Computed values

## tetragonal BaLa2O2 in I4/mmm
r²SCAN results
ρ_calc: 4.37 g/cc
energy above the convex hull of competing phases: 28 meV atom⁻¹
E_coh per atom: 5.54 eV atom⁻¹
N(EF): 0.49 per eV per atom

## tetragonal Ag3SbO4 in P4_122
r²SCAN results
ρ_calc: 7.58 g/cc
energy above the convex hull of competing phases: 6 meV atom⁻¹
E_coh per atom: 3.59 eV atom⁻¹

## monoclinic MnFe3P2 in Pm
r²SCAN results
ρ_calc: 6.94 g/cc
energy above the convex hull of competing phases: 27 meV atom⁻¹
E_coh per atom: 4.40 eV atom⁻¹
N(EF): 0.46 per eV per atom

## triclinic ZnTaO3 in P-1
r²SCAN results
ρ_calc: 7.14 g/cc
energy above the convex hull of competing phases: 122 meV atom⁻¹
E_coh per atom: 5.98 eV atom⁻¹